Simulation summary

According to HSE06 on r2SCAN geometries, a Ga atom (neighbours O at 1.85, 1.86 and 1.88 Å; nearest metal Ga at 2.92 Å; 1.64 Å from the defect) with the most spin in its sphere at an O vacancy (charge +1; the missing O was bonded to 3 Ga; nearest metals Ga at 1.6 Å, Ga at 1.8 Å, Ga at 2.4 Å, Ga at 3.6 Å and Ga at 3.7 Å) in amorphous phase of In-Ga-Zn-O with 1:4:1 cation stoichiometry (remark: not checked against measurements; a learned potential made the glass; this method's Ga and In couplings were 30 to 70% too small in two measured radicals; the isotropic part lacks core polarization; this form is never the stable one in HSE06) has an isotropic ⁶⁹Ga hyperfine coupling of 1349 MHz, a principal ⁶⁹Ga hyperfine value (smallest in size) of 1286 MHz, a principal ⁶⁹Ga hyperfine value (middle in size) of 1290 MHz and a principal ⁶⁹Ga hyperfine value (largest in size) of 1470 MHz.
At the r²SCAN level, a Ga atom (neighbours O at 1.85, 1.88 and 1.89 Å; nearest metal Ga at 3.04 Å; 1.84 Å from the defect) with the most spin in its sphere at an O vacancy holding one H (charge 0; as H on metal; the missing O was bonded to 2 Ga and 1 Zn; nearest metals Ga at 1.8 Å, Ga at 2.1 Å, Zn at 2.4 Å, Ga at 3.6 Å and Ga at 3.6 Å) in amorphous Ga-Zn mixed oxide with a molar Ga-to-Zn ratio of 2:1 (remark: not checked against measurements; a learned potential made the glass; it may ionize in a larger cell; this method's Ga and In couplings were 30 to 70% too small in two measured radicals; the isotropic part lacks core polarization; this form is never the stable one in HSE06) shows an isotropic ⁶⁹Ga hyperfine coupling of 3691 MHz, a principal ⁶⁹Ga hyperfine value (smallest in size) of 3621 MHz, a principal ⁶⁹Ga hyperfine value (middle in size) of 3622 MHz and a principal ⁶⁹Ga hyperfine value (largest in size) of 3832 MHz.
At the r²SCAN level, a Ga atom (neighbours O at 1.87, 1.88, 1.89 and 2.28 Å; H at 1.69 Å; nearest metal Ga at 2.83 Å; 1.69 Å from the defect) at an O vacancy holding one H (charge 0; as H on metal; the missing O was bonded to 3 Ga; nearest metals Ga at 1.7 Å, Ga at 2.0 Å, Ga at 2.2 Å, Ga at 3.0 Å and Ga at 3.4 Å) in amorphous Ga$_2$O$_3$ (remark: not checked against measurements; a learned potential made the glass; this method's Ga and In couplings were 30 to 70% too small in two measured radicals; the isotropic part lacks core polarization; this form is never the stable one in HSE06) shows an isotropic ⁶⁹Ga hyperfine coupling of 754 MHz, a principal ⁶⁹Ga hyperfine value (smallest in size) of 727 MHz, a principal ⁶⁹Ga hyperfine value (middle in size) of 730 MHz and a principal ⁶⁹Ga hyperfine value (largest in size) of 806 MHz.
At the r²SCAN level, a Ga atom (neighbours O at 1.83, 1.90, 1.95 and 2.32 Å; nearest metal Zn at 2.48 Å; 1.93 Å from the defect) with the most spin in its sphere at an O vacancy (charge +1; the missing O was bonded to 1 In, 1 Ga and 2 Zn; nearest metals Ga at 1.9 Å, Zn at 2.2 Å, Zn at 2.2 Å, In at 2.4 Å and In at 3.5 Å) in amorphous phase of In-Ga-Zn-O with 3:2:1 cation stoichiometry (remark: not checked against measurements; a learned potential made the glass; it may ionize in a larger cell; this method's Ga and In couplings were 30 to 70% too small in two measured radicals; the isotropic part lacks core polarization; this form is never the stable one in HSE06) shows an isotropic ⁶⁹Ga hyperfine coupling of 1192 MHz, a principal ⁶⁹Ga hyperfine value (smallest in size) of 1134 MHz, a principal ⁶⁹Ga hyperfine value (middle in size) of 1140 MHz and a principal ⁶⁹Ga hyperfine value (largest in size) of 1303 MHz.
According to HSE06 on r2SCAN geometries, a Ga atom (neighbours O at 1.88, 1.89, 1.94 and 2.30 Å; H at 1.66 Å; nearest metal Zn at 2.96 Å; 1.66 Å from the defect) at an O vacancy holding one H (charge 0; as H on metal; the missing O was bonded to 2 Ga and 1 Zn; nearest metals Zn at 1.9 Å, Ga at 2.0 Å, Ga at 2.0 Å, Zn at 2.5 Å and Ga at 3.3 Å) in amorphous Ga-Zn mixed oxide with a molar Ga-to-Zn ratio of 1:2 (remark: not checked against measurements; a learned potential made the glass; it may ionize in a larger cell; this method's Ga and In couplings were 30 to 70% too small in two measured radicals; the isotropic part lacks core polarization; this form is never the stable one in HSE06) has an isotropic ⁶⁹Ga hyperfine coupling of 419 MHz, a principal ⁶⁹Ga hyperfine value (smallest in size) of 407 MHz, a principal ⁶⁹Ga hyperfine value (middle in size) of 407 MHz and a principal ⁶⁹Ga hyperfine value (largest in size) of 444 MHz.
At the LAK on r2SCAN geometries level, a Ga atom (neighbours O at 1.91, 1.92, 1.95, 2.02 and 2.06 Å; nearest metal Ga at 2.96 Å; 5.12 Å from the defect) at an O vacancy (charge +1; the missing O was bonded to 4 Ga; nearest metals Ga at 1.9 Å, Ga at 2.2 Å, Ga at 2.3 Å, Ga at 2.4 Å and Ga at 3.5 Å) in amorphous In-Ga oxide (In:Ga = 1:5) (remark: not checked against measurements; a learned potential made the glass; it may ionize in a larger cell; the isotropic part lacks core polarization; this form is never the stable one in HSE06) shows an isotropic ⁶⁹Ga hyperfine coupling of 121 MHz, a principal ⁶⁹Ga hyperfine value (smallest in size) of 118 MHz, a principal ⁶⁹Ga hyperfine value (middle in size) of 118 MHz and a principal ⁶⁹Ga hyperfine value (largest in size) of 126 MHz.
According to LAK on r2SCAN geometries, a Ga atom (neighbours O at 1.84, 1.85 and 1.93 Å; nearest metal Ga at 2.99 Å; 1.6 Å from the defect) with the most spin in its sphere at an O vacancy (charge +1; the missing O was bonded to 1 In, 1 Ga and 1 Zn; nearest metals Ga at 1.6 Å, In at 2.0 Å, Zn at 2.4 Å, Zn at 3.2 Å and Zn at 3.3 Å) in amorphous phase of In-Ga-Zn-O with 1:1:2 cation stoichiometry (remark: not checked against measurements; a learned potential made the glass; the isotropic part lacks core polarization; this form is never the stable one in HSE06) has an isotropic ⁶⁹Ga hyperfine coupling of 1923 MHz, a principal ⁶⁹Ga hyperfine value (smallest in size) of 1851 MHz, a principal ⁶⁹Ga hyperfine value (middle in size) of 1855 MHz and a principal ⁶⁹Ga hyperfine value (largest in size) of 2062 MHz.
According to HSE06 on r2SCAN geometries, a Ga atom (neighbours O at 1.83, 1.85, 1.88 and 1.93 Å; nearest metal Zn at 3.10 Å; 2.61 Å from the defect) at interstitial H (charge 0; as H on metal; nearest metals Zn at 1.7 Å, Zn at 1.8 Å, Ga at 2.6 Å, Ga at 3.3 Å and Zn at 3.3 Å) in a-InGaZnO$_4$ (low density, 5.53 g/cc) (remark: a learned potential made the glass; this method's Ga and In couplings were 30 to 70% too small in two measured radicals; the isotropic part lacks core polarization; this form is never the stable one in HSE06) has an isotropic ⁶⁹Ga hyperfine coupling of -23.0 MHz, a principal ⁶⁹Ga hyperfine value (smallest in size) of -21.9 MHz, a principal ⁶⁹Ga hyperfine value (middle in size) of -23.2 MHz and a principal ⁶⁹Ga hyperfine value (largest in size) of -24.0 MHz.
According to LAK on r2SCAN geometries, a Ga atom (neighbours O at 1.78, 1.84 and 1.88 Å; nearest metal In at 3.11 Å; 1.77 Å from the defect) at an O vacancy (charge +1; the missing O was bonded to 2 Ga and 1 Zn; nearest metals Ga at 1.8 Å, Ga at 1.8 Å, Zn at 2.1 Å, Ga at 2.9 Å and Zn at 3.5 Å) in amorphous phase of In-Ga-Zn-O with 1:3:2 cation stoichiometry (remark: not checked against measurements; a learned potential made the glass; the isotropic part lacks core polarization; this form is never the stable one in HSE06) has an isotropic ⁶⁹Ga hyperfine coupling of 456 MHz, a principal ⁶⁹Ga hyperfine value (smallest in size) of 411 MHz, a principal ⁶⁹Ga hyperfine value (middle in size) of 415 MHz and a principal ⁶⁹Ga hyperfine value (largest in size) of 543 MHz.
According to HSE06 on r2SCAN geometries, a Ga atom (neighbours O at 1.85, 1.88 and 1.90 Å; nearest metal In at 3.06 Å; 2.57 Å from the defect) with the most spin in its sphere at an O vacancy holding one H (charge 0; as H on metal; the missing O was bonded to 2 In, 1 Ga and 1 Zn; nearest metals In at 1.9 Å, Zn at 2.0 Å, Ga at 2.6 Å, In at 2.6 Å and Zn at 3.0 Å) in amorphous phase of In-Ga-Zn-O with 1:3:6 cation stoichiometry (remark: not checked against measurements; a learned potential made the glass; this method's Ga and In couplings were 30 to 70% too small in two measured radicals; the isotropic part lacks core polarization; this form is never the stable one in HSE06) has an isotropic ⁶⁹Ga hyperfine coupling of 2693 MHz, a principal ⁶⁹Ga hyperfine value (smallest in size) of 2615 MHz, a principal ⁶⁹Ga hyperfine value (middle in size) of 2618 MHz and a principal ⁶⁹Ga hyperfine value (largest in size) of 2846 MHz.
At the HSE06 on r2SCAN geometries level, a Ga atom (neighbours O at 1.78, 1.79 and 1.90 Å; nearest metal In at 2.93 Å; 1.79 Å from the defect) at an O vacancy (charge +1; the missing O was bonded to 1 In and 2 Ga; nearest metals In at 1.5 Å, Ga at 1.8 Å, Ga at 3.5 Å, Ga at 3.5 Å and In at 3.5 Å) in amorphous In-Ga mixed oxide with a molar In-to-Ga ratio of 1:1 (remark: not checked against measurements; a learned potential made the glass; this method's Ga and In couplings were 30 to 70% too small in two measured radicals; the isotropic part lacks core polarization; this form is never the stable one in HSE06) shows an isotropic ⁶⁹Ga hyperfine coupling of 523 MHz, a principal ⁶⁹Ga hyperfine value (smallest in size) of 474 MHz, a principal ⁶⁹Ga hyperfine value (middle in size) of 475 MHz and a principal ⁶⁹Ga hyperfine value (largest in size) of 618 MHz.
According to LAK on r2SCAN geometries, a Ga atom (neighbours O at 1.86, 1.97 and 1.99 Å; nearest metal Zn at 3.16 Å; 1.67 Å from the defect) with the most spin in its sphere at an O vacancy (charge +1; the missing O was bonded to 3 Ga; nearest metals Ga at 1.7 Å, Ga at 2.7 Å, Ga at 3.2 Å, Zn at 3.3 Å and Zn at 3.4 Å) in amorphous phase of In-Ga-Zn-O with 1:2:1 cation stoichiometry (remark: not checked against measurements; a learned potential made the glass; the isotropic part lacks core polarization; this form is never the stable one in HSE06) has an isotropic ⁶⁹Ga hyperfine coupling of 3916 MHz, a principal ⁶⁹Ga hyperfine value (smallest in size) of 3843 MHz, a principal ⁶⁹Ga hyperfine value (middle in size) of 3844 MHz and a principal ⁶⁹Ga hyperfine value (largest in size) of 4062 MHz.